Calculated properties

monoclinic Ti2Te3 [Cm, #8] was studied in PBEsol, where its ρ equals 6.67 g/cm3, its energy relative to the most stable decomposition products equals 16 meV/atom and its DOS at EF equals 0.67 per eV per atom.
In the lab, Hf (hcp, P63/mmc) shows a density of 13.3 g/cm³ (298 K). In the lab, Hf (hexagonal, P63/mmc) shows a cohesive energy of 6.44 eV per atom. Hf [I-43d] was studied in r2SCAN, where its ρ equals 13.22 g/cm3, its energy relative to the most stable decomposition products equals 113 meV/atom, its crystal binding energy relative to isolated atoms equals 6.25 eV atom⁻¹ and its DOS at EF equals 1.44 per eV per atom.
monoclinic Sn2Se3 (tin sesquiselenide) [C2/m, #12] was studied in r²SCAN+rVV10, where its ρ equals 5.87 g/cm3, its crystal binding energy relative to isolated atoms equals 3.42 eV atom⁻¹ and its DOS at EF equals 0.403 per eV per atom.
LaIrO3 [Pnma] was studied in r²SCAN+rVV10, where its ρ equals 9.98 g/cm3, its energy relative to the most stable decomposition products equals 55 meV/atom and its crystal binding energy relative to isolated atoms equals 6.33 eV atom⁻¹.
Within r2SCAN, cubic ScCo2Al [Fm-3m, #225] is found to have a ρ of 5.99 g/cm3, an energy relative to the most stable decomposition products of 4 meV/atom, a crystal binding energy relative to isolated atoms of 4.69 eV atom⁻¹ and a DOS at EF of 0.30 per eV per atom.
Within r2SCAN, rhombohedral Gd12Al16Hf3O48 [R-3, #148] is found to have a ρ of 6.44 g/cm3, an energy relative to the most stable decomposition products of 45 meV/atom and a crystal binding energy relative to isolated atoms of 6.83 eV atom⁻¹.
trigonal MgHfZrCN2 [P3m1, #156] was studied in r2SCAN, where its ρ equals 7.79 g/cm3, its energy relative to the most stable decomposition products equals 59 meV/atom, its crystal binding energy relative to isolated atoms equals 6.56 eV atom⁻¹ and its DOS at EF equals 0.05 per eV per atom.
As measured, BAs (F-43m) has a density of 5.22 g/cm³. cubic boron arsenide was studied in r²SCAN+rVV10, where its ρ equals 5.23 g/cm3 and its crystal binding energy relative to isolated atoms equals 4.80 eV atom⁻¹.
Experiment gives Sc2Te3 (phase not stated) a density of 5.29 g/cm³ and a cohesive energy of 4.38 eV per atom (heats of formation). monoclinic Sc2Te3 (scandium(III) telluride) [P2/m, #10] was studied in r²SCAN+rVV10, where its ρ equals 5.27 g/cm3, its energy relative to the most stable decomposition products equals 36 meV/atom, its crystal binding energy relative to isolated atoms equals 4.59 eV atom⁻¹ and its DOS at EF equals 0.02 per eV per atom.
Within r²SCAN+rVV10, triclinic SnTaS3 [P-1, #2] is found to have a ρ of 5.94 g/cm3, an energy relative to the most stable decomposition products of 20 meV/atom, a crystal binding energy relative to isolated atoms of 5.13 eV atom⁻¹ and a DOS at EF of 0.32 per eV per atom.
Within r2SCAN, orthorhombic AcW4Mo2N9 [Amm2, #38] is found to have a ρ of 10.72 g/cm3, an energy relative to the most stable decomposition products of -39 meV/atom, a crystal binding energy relative to isolated atoms of 6.40 eV atom⁻¹ and a DOS at EF of 0.11 per eV per atom.
rhombohedral CdInAsTe [R3m, #160] was studied in r²SCAN+rVV10, where its ρ equals 5.73 g/cm3, its energy relative to the most stable decomposition products equals 41 meV/atom and its crystal binding energy relative to isolated atoms equals 2.78 eV atom⁻¹.
tetragonal CsY2Ru6Ge4As2 [I4/mmm, #139] was studied in r2SCAN, where its ρ equals 7.48 g/cm3, its energy relative to the most stable decomposition products equals 3 meV/atom, its crystal binding energy relative to isolated atoms equals 5.17 eV atom⁻¹ and its DOS at EF equals 0.28 per eV per atom.
Within r2SCAN, CaMgS2 [I41/amd] is found to have a ρ of 2.60 g/cm3 and a crystal binding energy relative to isolated atoms of 4.45 eV atom⁻¹.
Li3NbO4 [C2/m] was studied in r2SCAN, where its ρ equals 3.96 g/cm3, its energy relative to the most stable decomposition products equals 8 meV/atom and its crystal binding energy relative to isolated atoms equals 5.44 eV atom⁻¹.
Within r2SCAN, InGa3Ge2S2 [C2] is found to have a ρ of 4.73 g/cm3, an energy relative to the most stable decomposition products of 27 meV/atom and a crystal binding energy relative to isolated atoms of 3.42 eV atom⁻¹.
rhombohedral Sc5Pd4Pt5ZnSn4 [R3m, #160] was studied in r2SCAN, where its ρ equals 10.58 g/cm3, its energy relative to the most stable decomposition products equals 52 meV/atom, its crystal binding energy relative to isolated atoms equals 5.11 eV atom⁻¹ and its DOS at EF equals 0.40 per eV per atom.
When Co2N (Pnnm) is measured, the density is 7.66 g/cm³ (X-ray density). Within r2SCAN, Co2N [Pnnm] is found to have a ρ of 7.97 g/cm3, an energy relative to the most stable decomposition products of 197 meV/atom, a crystal binding energy relative to isolated atoms of 4.56 eV atom⁻¹ and a DOS at EF of 0.30 per eV per atom.
monoclinic CsTaS3 [P21, #4] was studied in r²SCAN+rVV10, where its ρ equals 4.91 g/cm3, its energy relative to the most stable decomposition products equals -42 meV/atom and its crystal binding energy relative to isolated atoms equals 5.04 eV atom⁻¹.
trigonal Sc5O4N2 [P-3m1, #164] was studied in r2SCAN, where its ρ equals 4.20 g/cm3, its crystal binding energy relative to isolated atoms equals 6.72 eV atom⁻¹ and its DOS at EF equals 0.152 per eV per atom.
cubic Ni2GaSi3 [Pn-3m, #224] was studied in r2SCAN, where its ρ equals 5.64 g/cm3, its energy relative to the most stable decomposition products equals 10 meV/atom, its crystal binding energy relative to isolated atoms equals 4.73 eV atom⁻¹ and its DOS at EF equals 0.17 per eV per atom.
CsSe4S5 [P-1] was studied in PBEsol, where its ρ equals 3.75 g/cm3.
monoclinic ZnTiN2 (zinc titanium nitride) [Pm, #6] was studied in r²SCAN+rVV10, where its ρ equals 4.91 g/cm3, its energy relative to the most stable decomposition products equals 49 meV/atom and its crystal binding energy relative to isolated atoms equals 5.10 eV atom⁻¹.
Within r2SCAN, ZrSn3O8 [Cmmm] is found to have a ρ of 6.47 g/cm3, an energy relative to the most stable decomposition products of 36 meV/atom and a crystal binding energy relative to isolated atoms of 5.48 eV atom⁻¹.